Crystal  Space group  System  Functional  Remark  Result
gaseous Se(NMe2)(OH)  -  name: (dimethylamido)(hydroxo)selenium  r2SCAN-D4//ωB97X-D3(BJ)  not checked against measurements  vertical ionization energy 8.45 eV; adiabatic ionization energy 7.52 eV; adiabatic electron affinity 0.49 eV; anion vertical detachment energy 1.82 eV
the gas-phase reaction AlH(CH3)Cl → Al(CH3) + HCl  -  -  CCSD(T)//PBE0-D3(BJ)  the same calculation in ωB97M-V missed its lab check on main-group barriers  activation enthalpy at 298 K (one step) 298.7 kJ/mol
bare TiN(100)  -  C atom (bonded to 3 H and Si; one of 3 alike) of intact adsorbed SiMe3(OEt), coverage 0.86 per nm²  r2SCAN ΔSCF on r2SCAN+rVV10 geometries  its lab check passed, but had no case like this; the hole is probably overscreened in this small cell  core-level C 1s binding energy (from the Fermi level, calibrated to one measured line) 285.73 eV
amorphous Ga2O3  -  O atom (bonded to 3 Ga; 3.11 Å from the defect) at an O vacancy holding one H (charge +1; as H on metal; the missing O was bonded to 3 Ga; nearest metals Ga at 1.7 Å, Ga at 2.0 Å, Ga at 2.0 Å, Ga at 2.9 Å and Ga at 3.1 Å)  LAK on r2SCAN geometries  such values missed their lab check; a learned potential made the glass  quadrupole coupling C_Q of ¹⁷O 5.56 MHz
surface-bound PF$_3$ on the (0001) facet of ruthenium  -  slab cell with a surface area of 1.02 nm²  rev-vdW-DF2  -  mean adsorption energy per adsorbate (negative if bound) (6.9 per nm²) -1.12 eV
β-Si$_3$N$_4$(0001) with 6.0 OH/nm² and 6.0 NH/nm²  -  reaction Ru(PhEt)(Et-chd) → Ru(PhEt)* + Et-chd (Ru(PhEt)(Et-chd) = (1-ethyl-1,4-cyclohexadiene)(ethylbenzene)ruthenium), 1.50 nm² periodic slab, gas held at 10 Pa  transition-state theory on rev-vdW-DF2//r2SCAN+rVV10  this method missed its lab check on sticking probabilities; a lower path may exist; from a constrained structure, not a true saddle; the slab has a lower form; with estimated vibrations  log10 of the rate constant of the reaction from the adsorbed state in s⁻¹ (250 °C) -16.3
TaF$_4$/ε-TaN(10-11) (N-terminated surface)  -  -  RPBE//rev-vdW-DF2  the same calculation in rev-vdW-DF2 missed its lab check on binding energies  harmonic free energy of adsorption at 10 Pa (200 °C) -1.63 eV; harmonic free energy of adsorption at 10 Pa (300 °C) -1.33 eV; harmonic free energy of adsorption at 10 Pa (400 °C) -1.04 eV
H_i in low-density a-InGaZnO$_4$ (ρ = 5.24 g/cm³)  -  H sitting 1.79 Å from the In it is bonded to, first O neighbour of H at 2.79 Å, defect in the -1 charge state  r²SCAN  a learned potential made the glass; this method's wavenumbers just missed their lab check  highest harmonic wavenumber of H 1505 cm-1; Bader charge of H -0.42 e
gaseous GaH3(thf)  -  name: trihydrido(tetrahydrofuran)gallium  CCSD(T)//ωB97X-D3(BJ)  not checked against measurements; the ion is at best metastable  anion vertical detachment energy (the anion is in loosely held pieces) 1.18 eV
RhGa$_3$  #63  after r2SCAN structural relaxation, unit cell with a < c < b  PBEsol + Boltzmann transport with a constant mean free path  the same calculation in r2SCAN missed its lab check  apparent carrier density from the size of the mean Hall coefficient at 295 K 2.65 ×10²² cm⁻³; Hall mobility at 295 K per nm of mean free path 1.50 cm²/(V s)
ZrO2  P42/nmc  vanadium (V, which isn't a vacancy) on Zr's site  r²SCAN  this charge state isn't settled  distance from the V atom to its nearest neighbour, O (charge -3) 2.00 Å; displacement of the V atom from the lattice site (charge -3) 0.29 Å
Mo  Im-3m  jump of one solute Re atom into a neighboring Mo vacancy, 2.73 Å jump with fractional vector 0.5, 0.5, 0.5  GGA-PBEsol  not checked against measurements  energy barrier 1.45 eV
4H-SiC (space group P6₃mc) in which As replaces 2.78% of the C atoms (1.3×10²¹ cm⁻³)  -  periodic array of neutral dopants, site beside 4 Si (hexagonal), at the undoped r2SCAN lattice, site symmetry 3m  r²SCAN  not checked against measurements; another form is close in energy, and other methods may prefer it  mean nearest-neighbor distance of As 2.188 Å; shortest nearest-neighbor distance of As 2.183 Å; longest nearest-neighbor distance of As 2.202 Å; displacement of As from the lattice site 0.00 Å; mean nearest-neighbor distance of the replaced atom in the undoped host 1.886 Å; mean linear lattice strain if the cell were freed 0.704 %
gas-phase ion-pair formation e⁻ + Mo(NtBu)Cl2 → Mo(NtBu)Cl⁺ + Cl⁻ + e⁻  -  -  r2SCAN-D4//ωB97X-D3(BJ)  not checked against measurements  thermochemical threshold energy at 0 K 7.98 eV
hydrogen interstitial near the heterointerface of an amorphous HfO$_2$ film on amorphous InGa$_3$Zn$_2$O$_8$  -  1.4 Å deep in the amorphous InGa$_3$Zn$_2$O$_8$ measured from interface #1, number of bonds: 1 to O for charge +1 e, 1 to In and 1 to Zn for charge -1 e  TASK  one site in one model; a metastable level in HSE06; the glass itself may hold the carrier; includes a wider rearrangement of the stack; the same calculation in HSE06 missed its lab check  transition level above valence band of amorphous InGa3Zn2O8 (0/-1) 0.41 eV
otherwise H-terminated Si(110)  -  band of the Si-H stretch of SiH bonded to two Cl and Si (one mode per cell) at the reacting site after the step SiH2Cl2(g) → SiHCl2* + H* (at two bonded surface atoms (bare Si and bare Si)), 1.3 nm² per periodic cell  GGA-PBEsol  not checked against measurements; the product may have lower forms; rough, from few k-points  infrared intensity (per cell, summed over both in-plane directions) 220 km/mol